HfFeGe in P4/nmm, (001) surface, 6.2 Å film; PBEsol; calculated band gap 0.24 eV
monoclinic InGa2Al2Sb5 (010) in Cm, no. 8, thickness t = 4.4 Å; HSE06; calculated band gap 1.75 eV
CdSn2Te3 in I4/mmm, (100) surface, 6.6 Å film; HSE06; calculated band gap 0.00 eV
rhombohedral W2Co3Ni3 (10-10) in R32, no. 155, thickness t = 5.8 Å; PBEsol; calculated band gap 0.00 eV
orthorhombic CdAt2 in Fdd2, no. 43; WC; calculated band gap 1.37 eV
orthorhombic GaAlS3 (010) in Pnma, no. 62, thickness t = 3.6 Å; HISS; calculated band gap 4.28 eV
CoSn, (10-10) film, about 10 Å thick, with Si for the outermost Sn; PBEsol+SOC; calculated band gap 0.00 eV
rhombohedral Zn3Tl2Se6 in R3, no. 146; PBEsol; calculated band gap 0.00 eV